Calculated properties

Ti₂AlLiO₆ in Pmm2 / LDA (remark: doubtful) / reciprocal of the direction-averaged inverse hole effective mass: 3.565 m_0
V2O3 in R-3m, at 8 GPa / PBEsol / lattice parameter a: 6.048 Å / lattice constant c: 6.996 Å / crystal density: 3.370 g cm⁻³ / average nearest-neighbor distance: 1.747 Å / shortest V nearest-neighbour distance: 1.747 Å / longest V bond length in the first coordination shell: 1.747 Å; vs experiment: V2O3 (R-3c) at ambient pressure: density = 4.87 g/cm³ (293 K)
LaAgO3 in R-3c, started as R-3c / SevenNet-l3i5 (machine-learned potential) / formation energy from the elements: -1.7 eV per atom
WNbSSe₃ in P3m1, +0.5% (0001) biaxial strain / r²SCAN+rVV10 / density of states within about 0.2 eV of the Fermi energy: 0.432 states/eV per atom
ordered In₀.₅Ga₀.₅N in P3m1, under 8 GPa / GFN1-xTB (tight binding) (remark: without LO-TO splitting) / highest phonon wavenumber at q = 0 (without LO–TO splitting): 524 1/cm
FePtAuNi in Pmmm, at 8 GPa / PBE / density of states within about 0.4 eV of the Fermi energy: 0.948 states/eV per atom / largest local magnetic moment (spin contribution): 3.145 μ_B
ordered In₀.₇₅Al₀.₂₅Sb in Pmm2 / PBEsol / longest In bond length in the first coordination shell: 2.819 Å
MoTaSe₄ in P3̄m1, (0001) in-plane biaxial strain of +1.5%, no out-of-plane cell relaxation / PBE+D3(BJ) / strain energy per atom: 5.739 meV per atom / avg. in-plane stress (+ = tension): 3.071 GPa